At the r²SCAN ΔSCF on r²SCAN+rVV10 geometries level, a surface Cu atom (bonded to 9 Cu, and to O of the adsorbate; 0.1 Å above the adsorbate-free surface's top heavy atom; one of 2 alike) beside intact adsorbed NO2 on adsorbate-free Cu(111) (adsorbate coverage of 1.14 per nm²) shows a Cu 2p3/2 core-level binding energy relative to E<sub>F</sub> (calibrated against one experimental peak) of 932.52 eV, a binding energy offset of the copper 2p3/2 photoemission peak from the substrate's own peak of -0.28 eV, an initial-state component of the Cu 2p3/2 binding energy shift with respect to the substrate line of -0.17 eV and a final-state (screening) contribution to the Cu 2p3/2 binding energy shift from the substrate line of -0.11 eV.